First-principles data

Pt₂SrPbO₆ (P6̄m2) by DFT-PBEsol (remark: doubtful) → orientationally averaged effective hole mass (harmonic average) 2.052 m_e
Pb3ZrSn2O9 (Cmm2) by DFT-PBE → orientationally averaged effective hole mass (harmonic average) 0.821 m_e
PbZrBa₂O₆ (Fm3̄m) by DFT-PBEsol (remark: doubtful) → orientationally averaged effective hole mass (harmonic average) 1.232 m_e
Cd4S3Se (Pm) by DFT (LDA) → orientationally averaged effective hole mass (harmonic average) 0.228 m_e
ZrHf₂S₆ (C2/m), under biaxial strain of +0.5% in the (001) plane by PBE+D3(BJ) → orientationally averaged effective hole mass (harmonic average) 0.659 m_e, energy difference ΔE with respect to the unstrained lattice 0.501 meV per atom, mean in-plane normal stress in the tension-positive convention 0.822 GPa
lead(II) pyrophosphate (P2₁/c), under biaxial strain of +4.5% in the (001) plane by DFT-PBE → orientationally averaged effective hole mass (harmonic average) 1.597 m_e, energy difference ΔE with respect to the unstrained lattice 8.894 meV per atom, mean in-plane normal stress in the tension-positive convention 1.577 GPa
Al₃B₅N₈ (Pmm2), 1 GPa by DFT-r2SCAN (remark: doubtful) → orientationally averaged effective hole mass (harmonic average) 1.253 m_e
InScAl2O6 (I-42m) by DFT-PBEsol → orientationally averaged effective hole mass (harmonic average) 0.957 m_e